Compound  Space group  Functional  Average volume per atom [Å³/atom]
Li2BaSrSb2  Pmc21  DFT (r2SCAN)  29.4
MgHf(BO3)2  R-3  r²SCAN+rVV10  9.7
Zr2InC  R-3m  DFT (r2SCAN)  18.4
CuIn23Sb8S48  Pm, #6  HSEsol  22.7